Crystal  Space group  Functional  Result
Cd1 F8 H2 Mn1  #12  hybrid DFT (HSE06)  sizes of the largest moments within atomic spheres (Mn) 2.54 μB
Ac2 Fe1 Mg1 O6  #12  hybrid DFT (HSE06)  sizes of the largest moments within atomic spheres (Fe) 3.30 μB; sizes of the largest moments within atomic spheres (O) 0.12 μB